DFT results

1. bare anatase TiO2(101), recoil ejection of O from the surface, O atom 0.64 Å below the topmost atom, with 3 O-Ti bonds to the surface, recoil along the outward surface normal, 1.16 nm² cell, 0 K: HSE06 on r²SCAN geometries (remark: not checked against measurements) frozen-atom removal energy (to take neutral O far away with every atom frozen) 8.51 eV
2. bare amorphous InGaZnO4, recoil ejection of O from the surface, kick along the outward normal to the O atom, which has 1 O-In and 1 O-Ga bonds to the surface and is outermost, 1.16 nm² cell at 0 K: HSE06 on r²SCAN geometries (remark: not checked against measurements; a learned potential made the glass) frozen-atom removal energy (to take neutral O far away with every atom frozen) 5.41 eV
3. Si(111), with one H on each top Si atom, then modified (H replaced by Cl: 2.6 per nm²), recoil ejection of Cl from the surface, kick along the outward normal to the Cl atom, which has 1 Cl-Si bond to the surface and is outermost, 1.15 nm² cell at 0 K: HSE06 on r²SCAN geometries (remark: the same calculation in r2SCAN missed its lab check on differences between elements' cohesive energies) frozen-atom removal energy (to take neutral Cl far away with every atom frozen) 4.15 eV
4. (100) surface of TiN, initially bare, with 5.6 fluorine atoms added per square nanometer, recoil ejection of TiF from the surface, recoil group: whole TiF, direction: outward normal, Ti-N bonds to surface: 5, depth of group's Ti below highest atom: 1.79 Å, cell: 0.71 nm², temperature: 0 K: RPBE on r²SCAN geometries (remark: not checked against measurements) frozen-atom removal energy (to take neutral TiF far away with every atom frozen) 7.40 eV
5. Ru(0001), with a full layer of H in fcc hollows, recoil ejection of H from the surface, outermost surface H, 3-fold coordinated to Ru, kicked straight out along the normal, lateral cell area 1.01 nm², 0 K: r²SCAN+rVV10 on r²SCAN geometries (remark: the same calculation in r2SCAN missed its lab check on differences between elements' cohesive energies) frozen-atom removal energy (to take neutral H far away with every atom frozen) 2.94 eV
6. Si0.5Ge0.5(100)-(2×1), with one Cl on each dimer atom, recoil ejection of Cl from the surface, kick along the outward normal to the Cl atom, which has 1 Cl-Ge bond to the surface and is outermost, 1.22 nm² cell at 0 K: HSE06 on r²SCAN geometries (remark: not checked against measurements) frozen-atom removal energy (to take neutral Cl far away with every atom frozen) 3.54 eV
7. α-cristobalite SiO2(101) with 4.9 single silanols per nm², then modified (added HCl: 3.7 per nm²), recoil ejection of HCl from the surface, kick along the outward normal to the group HCl as a whole, which has no covalent bonds to the surface and whose Cl is outermost, 1.63 nm² cell at 0 K: PBEsol on r²SCAN geometries (remark: not checked against measurements) frozen-atom removal energy (to take neutral HCl far away with every atom frozen) 0.86 eV
8. monolayer of MoS2, then modified (added O: 0.7 per nm²), recoil ejection of SO from the surface, kick along the outward normal to the group SO as a whole, which has 3 S-Mo bonds to the surface and whose S lies 1.47 Å below the highest atom, 1.40 nm² cell at 0 K: DFT (r2SCAN) (remark: not checked against measurements) frozen-atom removal energy (to take neutral SO far away with every atom frozen) 3.63 eV
9. β-Si3N4(0001) with 6.0 Si-H and 6.0 NH per nm², recoil ejection of NH from the surface, recoil group: whole NH, direction: outward normal, N-Si bonds to surface: 2, depth of group's N below highest atom: 1.22 Å, cell: 1.50 nm², temperature: 0 K: DFT (r2SCAN) (remark: not checked against measurements) frozen-atom removal energy (to take neutral NH far away with every atom frozen) 7.38 eV
10. bare zinc-blende ZnS(110), recoil ejection of S from the surface, S atom 0.01 Å below the topmost atom, with 3 S-Zn bonds to the surface, recoil along the outward surface normal, 1.22 nm² cell, 0 K: DFT (r2SCAN) (remark: not checked against measurements) frozen-atom removal energy (to take neutral S far away with every atom frozen) 6.72 eV
11. chlorinated monoclinic HfO2(-111), with 2.3 terminal Cl and 6.9 bridging Cl per nm², recoil ejection of Cl from the surface, kick 25° from the outward normal at a random open azimuth to the Cl atom, which has 1 Cl-Hf bond to the surface and is outermost, 1.31 nm² cell at 0 K: PBEsol on r²SCAN geometries (remark: not checked against measurements) frozen-atom removal energy (to take neutral Cl far away with every atom frozen) 5.28 eV
12. fluorinated (-111) facet of m-ZrO2 carrying 18.0 F per nm², recoil ejection of O from the surface, O atom 1.89 Å below the topmost atom, with 3 O-Zr bonds to the surface, recoil along the outward surface normal, 1.33 nm² cell, 0 K: RPBE on r²SCAN geometries (remark: not checked against measurements) frozen-atom removal energy (to take neutral O far away with every atom frozen) 8.74 eV
13. rearranged form of bare β-Ga2O3(010), recoil ejection of O from the surface, outermost surface O, 2-fold coordinated to Ga, kicked straight out along the normal, lateral cell area 1.37 nm², 0 K: HSE06 on r²SCAN geometries (remark: not checked against measurements) frozen-atom removal energy (to take neutral O far away with every atom frozen) 6.22 eV
14. initially bare Mo(110), then modified (added H: 3.6 per nm²), recoil ejection of Mo from the surface, kick along the outward normal to the Mo atom, which has 10 Mo-Mo and 1 Mo-H bonds to the surface and lies 1.07 Å below the highest atom, 0.84 nm² cell at 0 K: r²SCAN+rVV10 on r²SCAN geometries (remark: the same calculation in r2SCAN missed its lab check on differences between elements' cohesive energies) frozen-atom removal energy (to take neutral Mo far away with every atom frozen) 7.89 eV
15. clean GaN(10-10), recoil ejection of N from the surface, kick 50° from the outward normal at a random open azimuth to the N atom, which has 3 N-Ga bonds to the surface and is outermost, 0.99 nm² cell at 0 K: DFT (r2SCAN) (remark: not checked against measurements) frozen-atom removal energy (to take neutral N far away with every atom frozen) 6.89 eV
16. clean TaC(100), recoil ejection of C from the surface, outermost surface C, 5-fold coordinated to Ta, kicked straight out along the normal, lateral cell area 0.79 nm², 0 K: DFT (r2SCAN) (remark: not checked against measurements) frozen-atom removal energy (to take neutral C far away with every atom frozen) 8.83 eV
17. tungsten (110) (clean starting surface, added fluorine coverage 4.7 nm⁻²), recoil ejection of F from the surface, outermost surface F, 2-fold coordinated to W, kicked straight out along the normal, lateral cell area 0.85 nm², 0 K: DFT (r2SCAN) (remark: this method missed its lab check on differences between elements' cohesive energies) frozen-atom removal energy (to take neutral F far away with every atom frozen) 5.42 eV
18. initially bare Cu(111), then modified (added Br: 6.1 per nm²), recoil ejection of Br from the surface, kick along the outward normal to the Br atom, which has 3 Br-Cu bonds to the surface and is outermost, 0.66 nm² cell at 0 K: DFT (r2SCAN) (remark: this method missed its lab check on differences between elements' cohesive energies) frozen-atom removal energy (to take neutral Br far away with every atom frozen) 3.25 eV